Compound; Space group; Method; Remark; net magnetic moment μ [μ_B/atom]
orthorhombic BaNbO₆RuSr; Fddd; r2SCAN; the magnetic order is undecided; 0.10